Calculated properties

Compound	Space group	Theory	Remark	Enthalpy of mixing ΔH_mix from the Cmmm end members V5Ge and Nb5Ge [meV atom⁻¹]
V4NbGe	Cmmm	revTPSS	doubtful: it includes the strain energy of another functional's geometry	54.83